- Ca2F6Sr in No. 71, (110) facet, 9.8 Å thick film: DFT (PBE) average nearest-neighbor distance ⟨dNN⟩ 2.392 angstrom, distance between the top and bottom atomic planes of the slab 8.106 angstrom, shortest interatomic contact 2.360 angstrom